Simulation summary

Crystal  Symmetry  System  Functional  Remark  Result
substitutional Cl at the O site in amorphous In2O3  -  O site, d(O–In) = 2.12, 2.15, 2.17, 2.47 Å in the pristine structure  DD-PBE0  a learned potential made the glass; not checked against measurements; one site in one model  Fermi level, counted upwards from the conduction band minimum, at which the ion takes two electrons and parts into a neutral O vacancy and a distant ion (charge +1) 0.22 eV
extra O atom at an interstitial site near the amorphous HfO2/amorphous InGa3Zn2O8 interface  -  z = 0.7 Å into a-HfO2 (z = 0 at interface 1), nearest bonded atoms 2 O at q = +2, 2 Hf and 2 Zn at q = -2  TASK  one site in one model; one charge is only metastable; the glass itself may hold the carrier; not converged with the cell's size; the same calculation in HSE06 missed its lab check  +2/+1 CTL referenced to the VBM of amorphous InGa3Zn2O8 0.14 eV
gaseous ReO2F  -  name: fluorodioxorhenium  binary-encounter-Bethe (BEB) theory on G0W0 levels//ωB97X-D3(BJ)  not checked against measurements  total ionisation cross section σ_ion for 100 eV electrons 8.63 Å²; total ionisation cross section σ_ion for 200 eV electrons 7.51 Å²; total ionisation cross section σ_ion for 500 eV electrons 4.77 Å²; total ionisation cross section σ_ion for 1000 eV electrons 2.98 Å²
Si–O cleavage reaction SiF3–OAl(OH)2(H2O) + F⁻ in water (aluminum silicate cluster model)  -  extra explicit waters: 3, etchant: 1 M, mechanism: associative  ωB97M-V/C-PCM//B3LYP-D4  this method missed its lab check; the metal has fewer neighbors than in many solids, so may react far more easily than its film; the metal may hold too few waters; forms with a further bridge, which can be much lower, were left out  activation free energy at 25 °C (largest rise from the reactants or any earlier minimum) 31.6 kJ mol⁻¹; log10 of the reaction rate per bond in 1/s from the Eyring equation at 25 °C with 1 M etchant 7.3
the reaction Rh(C2H4)2(Cp)* + O* → Rh(cyclo[CCHCHCHCH])(C2H4)2* + OH* on Rh(100)  -  -  optB88-vdW//rev-vdW-DF2  the same calculation in rev-vdW-DF2 missed its lab check; an adsorbate's ring lies on the surface, and has nearly left its metal  energy barrier measured from the isolated adsorbed reactants 1.12 eV
NH2 adsorbed on GaN(0001) with 3/4 ML F (three F per four top Ga atoms)  -  not dissociated, surface concentration 0.95E14 cm-2  r2SCAN+rVV10  the slab has an unscreened polarization field; a bond of the surface opens  shortest N-Ga bond length between adsorbate and surface 1.95 Å; minimum H-bond length, adsorbate N-H···F (H···acceptor distance) 2.00 Å; largest change in nitrogen-hydrogen bond length on adsorption -0.007 Å
a-InZnO (In:Zn = 1:2)  -  O atom (bonded to 1 In and 3 Zn at 1.97 to 2.21 Å), pristine, quenched model 7  r2SCAN with semicore states  such values missed their lab check; a learned potential made the glass  ¹⁷O C_Q 1.89 MHz
gas-phase dissociative electron attachment e⁻ + Si(allyl)Cl3 → Si(allyl)Cl2⁻ + Cl  -  -  PBE0-D3(BJ)//ωB97X-D3(BJ)  not checked against measurements  0 K thermochemical threshold energy 2.42 eV
rearranged form of amorphous Al2O3 with OH, then modified (OH replaced by F: 5.4 per nm²)  -  recoil ejection of AlF from the surface, kick along the outward normal to the group AlF as a whole, which has 2 Al-O and 2 Al-F bonds to the surface and whose Al lies 1.39 Å below the highest atom, 1.11 nm² cell at 0 K  r2SCAN  a learned potential made the glass  mean length of its Al-O bonds to the surface before the kick 1.82 Å; mean length of its Al-F bonds to the surface before the kick 1.80 Å; initial Al-F bond length within the group 1.71 Å; Q_Bader(group) before recoil 1.67 e; pre-recoil Bader charge QB of the Al that receives the kick 2.52 e; mean Bader charge on the bonded F neighbors before the kick -0.88 e
Zn2SiO4 glass  -  reaction Zn-O + HF → Zn-F + H-O of one molecule with one Zn-O bond, a single bond of length 2.01 Å selected for low TS energy, target Zn bound to 4 O, departing O bound to 1 Si plus 3 Zn at 106°, 112° and 113° from the bond  rev-vdW-DF2 on r2SCAN+rVV10 geometries  the same calculation in r2SCAN+rVV10 missed its lab check on reaction energies; a learned potential made the glass; other bonds change too; the search is unsure in glasses with a metal; the molecule falls apart with no barrier; includes a lasting rearrangement of the glass  energy change on reaction, starting from the free gas and the gas-free glass (negative when favoured) -0.67 eV
AlN(10-10), with one OH on each top Al and one H on each top N  -  etch step *Al + *OH + HF(g) + H2O(g) → *Al-F + H2O(g) + H2O(g) (HF turning OH into H2O, with H2O as the proton's relay), 0.93 nm² cell  rev-vdW-DF2//r2SCAN+rVV10  not checked against measurements; the surface is metastable, as it has a lower form  reaction barrier measured from the adsorbed initial state 0.39 eV; energy of the transition state with respect to the infinitely separated reactants -0.78 eV; reverse activation barrier with respect to the adsorbed final state 0.53 eV; max(E_later − E_earlier) over all pairs of states on the reaction pathway, desorption included 0.91 eV
Si(100)-2×1 saturated with one OH and one H per dimer (OH groups aligned on one side of the row)  -  band of the antisymmetric Hf-O stretch of O bonded to Hf and Si (mixed with the Si-O stretch of O bonded to Hf and Si; one mode per cell) at the reacting site after the step O-H* + O-HfCl3* → (O)2HfCl2* + HCl (earlier: HfCl4 binds at O-H and loses Cl as HCl), 1.2 nm² per periodic cell  rev-vdW-DF2  the product may have lower forms  mean bond length ⟨r⟩ of the stretching bonds 1.933 Å
gas-phase dissociation Hf(NHtBu)(OMe)3⁺ → Hf(OMe)3⁺ + NHtBu  -  -  ωB97M-V//ωB97X-D3(BJ)  not checked against measurements  D(0 K) 2.79 eV
wurtzite AlN co-doped with Mg (16.7% of cation sites) and Ti (16.7% of cation sites)  -  (0001) film, 0% biaxial strain, Al32Mg8Ti8N48 SQS cell, homogeneous polarization switching via the h-BN-like structure  LDA  the same calculation in r2SCAN+rVV10 missed its lab check; real films switch at far lower fields  ideal coercive field from the steepest point of the switching energy profile, forward 21.8 MV/cm; homogeneous-switching coercive field from the path's steepest slope, backward 21.3 MV/cm
ordered Hf0.5Zr0.5O2  Pc  complex formed by an Y dopant on a Zr site and an Y dopant on a Hf site, polar orthorhombic phase, Hf and Zr in alternate (001) planes, charge -1, spin 1/2, about C1 symmetry, nucleus: Zr with 7 O at 1.98 to 2.26 Å, 3.09 Å from the atom with the most spin  HSE06  this charge is never the stable one; the isotropic part is numerically unsure by about 3 MHz; the isotropic part lacks core polarization  isotropic ⁹¹Zr HFCC 2.76 MHz
S at a subsurface interstitial site of the Si-terminated C49-TiSi2(021) surface  -  axes a < c < b, 1.2 S atoms/nm², most stable site 2.37 to 4.73 Å deep  r2SCAN+rVV10 on rescaled rev-vdW-DF2 geometries  the same calculation in rev-vdW-DF2 missed its lab check on pure metals; the real surface would probably be partly covered by its own adatoms; metastable, as a structure with a displaced host atom lies over 1 eV lower  S absorption energy relative to H2S(g) − H2(g) (negative if exothermic) 4.96 eV; energy relative to adsorbed S 6.89 eV
Si-rich a-SiN:H with 13 at.% H (Si52N56H16 model)  -  one NH3 molecule, most stable site in a single supercell, center 2.3 Å from the nearest unperturbed host atom, shortest guest–host distance d(H–H) = 1.85 Å  rev-vdW-DF2 on r2SCAN+rVV10 geometries  not checked against measurements; the glass is a bond-switching model; for the intact gas, which may also react with the glass  E_sol (vs. free gas, < 0 if bound) -0.51 eV
O vacancy with added N near the amorphous SiO2/amorphous InGaZnO4 interface (model 2)  -  distance from interface 2 into the amorphous SiO2: 0.5 Å  r2SCAN  one site in one model; includes a wider rearrangement of the stack; the same calculation in HSE06 missed its lab check  +3/+2 CTL referenced to the VBM of amorphous InGaZnO4 0.30 eV; +2/0 CTL referenced to the VBM of amorphous InGaZnO4 0.91 eV
α-Ga2O3 (R-3c) with W on 3.12% of the Ga sites (1.3×10²¹ cm⁻³)  -  periodic array of neutral dopants, at the undoped r2SCAN lattice, site symmetry 3, no spin-orbit coupling  LAK on r2SCAN geometries  not checked against measurements  calculated average majority-spin W d-level energy in the gap above the valence-band edge 3.61 eV; calculated majority-spin in-gap W d level, bottom relative to E_VBM 3.56 eV; calculated highest energy of the majority-spin W d-like gap state above the top of the valence band 3.70 eV; electron filling of the spin-majority W d-derived gap level 100 %; tungsten share of the majority-spin W d band in the band gap 78 %
ZB gallium arsenide  -  complex formed by a Ga-on-As antisite and a Ga-on-As antisite, charge +1, spin 1/2, about Cs symmetry, nucleus: As with 4 Ga at 2.45 to 2.47 Å, 3.39 Å from the atom with the most spin, mean of 2 alike  HSE06  the ground state is unsure; the isotropic part lacks core polarization; in a test radical the isotropic part was over 25% off the all-electron value  Fermi contact hyperfine constant of ⁷⁵As 47.3 MHz; axial hyperfine interaction parameter b for ⁷⁵As (where A∥ = a + 2b) 22.8 MHz
gaseous ZnEt(NEt2)  -  name: (diethylamido)(ethyl)zinc  binary-encounter-Bethe (BEB) theory on G0W0 levels//ωB97X-D3(BJ)  this method missed its lab check  total electron ionization (EI) cross-section maximum 23.3 Å²
the gas-phase ligand exchange Sn(CH3)4 + AlCl3 → Sn(CH3)3Cl + Al(CH3)Cl2  -  -  ωB97M-V//ωB97X-D3(BJ)  -  transmission coefficient κ (Eckart tunneling, highest TS, 100 °C) 1; transmission coefficient κ (Eckart tunneling, highest TS, 200 °C) 1; transmission coefficient κ (Eckart tunneling, highest TS, 300 °C) 1; transmission coefficient κ (Eckart tunneling, highest TS, 400 °C) 1
hydrolysis of the Si–O bond in the SiO2 cluster model SiF3-OSiH3 by H2O in aqueous solution  -  extra explicit H2O: 6, medium: pure water, mechanism: associative  B3LYP-D4/C-PCM  this method missed its lab check; rough, as its top isn't a saddle  ΔG at 25 °C from the lower to the upper of the two points defining the ωB97M-V barrier 24.3 kJ mol⁻¹
aqueous conversion of [Sn(H2PO4)2(H2O)] (trigonal pyramidal, singlet, ligand bound by 2 phosphoryl O, protonated at phosphoryl O ×4) to [Sn(H2PO4)2(H2O)2] (seesaw, singlet, ligand bound by 2 phosphoryl O, protonated at phosphoryl O ×4)  -  balanced by liquid water; ligand, in any protonation state: phosphate  ωB97M-V/SMD//B3LYP-D4 with 12 explicit outer waters and a learned potential's vibrations  not checked against measurements; unsure by about 10 kJ/mol  ΔG°(25 °C) 7.0 kJ mol⁻¹
a-InZnO (In:Zn = 1:5)  -  O atom (bonded to 1 In and 3 Zn; 2.42 Å from the defect) at an O vacancy (charge +2; the missing O was bonded to 1 In and 3 Zn; nearest metals Zn at 2.0 Å, Zn at 2.2 Å, Zn at 2.5 Å, In at 2.6 Å and In at 3.3 Å)  r2SCAN  not checked against measurements; a learned potential made the glass; without the cell's charged background, about 0.2 eV higher per unit of positive charge; with the core hole its sign may differ  initial-state ΔBE(O 1s) vs. the O mean in the defect-free film 0.15 eV; initial-state chemical shift of the O 1s XPS binding energy from the same atom's defect-free value 0.43 eV
cubic diamond (carbon)  -  complex formed by a substitutional O atom and a substitutional B atom, lowest-energy configuration for each charge state  r2SCAN  -  relaxation volume in charge state +1 with the Fermi level at the valence band maximum 3.0 Å^3; relaxation volume of the defect with charge +1, electron chemical potential at the CBM 3.8 Å^3; dΔE_f/dε for (001) in-plane biaxial strain (positive in tension), q = +1, εF = 0 at the VBM -151 meV/%; rate of change of the formation energy with uniaxial-stress tensile strain along [110], q = +1, Fermi energy at the valence band edge, lowest value over orientations -86 meV/%; max. dE_f/dε over orientations (uniaxial stress ∥ [110], tensile ε > 0, q = +1, EF = E_VBM) -62 meV/%
bond scission in Mo(C6H6)(CO)3* to give Mo(CO)3* and C6H6* on Mo(110) with a pre-existing CO adlayer of density 9.1 nm⁻²  -  slab cell with a surface area of 1.75 nm²  r2SCAN+rVV10//rev-vdW-DF2  the same calculation in rev-vdW-DF2 missed its lab check on clean surfaces' barriers; only an estimate, as no saddle converged  forward activation barrier from the adsorbed reactant 5.57 eV; transition-state energy relative to the gas-phase reactant 0.23 eV
amorphous In-Zn oxide (In:Zn = 1:1)  -  In atom (bonded to 6 O; 3.47 Å from the defect) at interstitial H (charge -1; as a hydroxyl; nearest metals In at 2.6 Å, In at 2.7 Å, In at 3.2 Å, In at 3.2 Å and In at 3.4 Å)  LAK on r2SCAN geometries  such values missed their lab check, which had only other elements; a learned potential made the glass; it may ionize in a larger cell; metals trap two of the electrons, and in HSE06 such forms are almost never as stable as charge +1  ¹¹⁵In NMR quadrupolar coupling parameter C_Q -172 MHz
In-Ga-Zn oxide (amorphous, 4:1:1 metal atomic ratio)  -  In atom (bonded to 6 O; to 7 O without the defect; 2.30 Å from the defect) at an O vacancy (charge +2; the missing O was bonded to 2 In and 1 Ga; nearest metals Ga at 2.2 Å, In at 2.3 Å, In at 2.4 Å, Zn at 3.0 Å and In at 3.0 Å)  LAK on r2SCAN geometries  such values missed their lab check, which had only other elements; a learned potential made the glass; includes a lasting rearrangement of the glass  ¹¹⁵In NMR quadrupolar coupling parameter C_Q -130 MHz
reaction Al(N(CH3)2)2(acac)* → Al(N(CH3)2)(acac)* + N(CH3)2* on Al-terminated Ni2Al3(10-11)  -  acac: acetylacetonate  r2SCAN+rVV10//rev-vdW-DF2  the same calculation in rev-vdW-DF2 missed its lab check  forward activation barrier from the adsorbed reactant 0.63 eV; transition-state energy relative to the gas-phase reactant -3.22 eV
reaction HfCp(NH)Cl2* + H* → HfCp(NH)Cl* + HCl* on Hf/N-terminated HfN(100)  -  -  harmonic transition-state theory on optB88-vdW//rev-vdW-DF2  the same calculation in rev-vdW-DF2 missed its lab check on barriers; the surface itself rearranges; freeing the products takes more than this barrier; only an estimate, as no saddle converged; a reactant or product has no intact minimum  log10 of the forward rate constant in s⁻¹ at 200 °C, per site at unit coverages -10.3; log10 of the forward rate constant in s⁻¹ at 300 °C, per site at unit coverages -6.3; log10 of the forward rate constant in s⁻¹ at 400 °C, per site at unit coverages -3.5
sphalerite-type cadmium telluride  -  complex formed by a missing Te atom and an In dopant on a Cd site, charge -1, atom: In with 3 Te at 3.10 to 3.16 Å and 2 Cd at 3.66 Å, part of the defect  HSE06 ΔSCF on r2SCAN geometries  such values missed their lab check, which had only other elements  In 3d XPS chemical shift vs. In on the Cd site (q = +1) -1.50 eV